Simulation summary

Nb$_{6}$Mo$_{2}$WPt$_{3}$ (Immm)
functional: DFT (PBEsol)
remark: doubtful: the cell and its end members may not have kept one structure
E$_{mix}$ (ref. Nb$_{2}$MoPt and Nb$_{2}$WPt, both Fm$\bar{3}$m): -2.152 meV per atom